DFT results

We ran EV93 on a (11-20)-oriented surface of LiRaFeF6 (space group P312, no. 149) (8.0 Å thin film) and found that its magnetic moment is 0.6 μB/atom.

We ran r²SCAN on RhCoPt2 (space group R-3m, no. 166) and found that its magnetic moment is 0.9 μB/atom.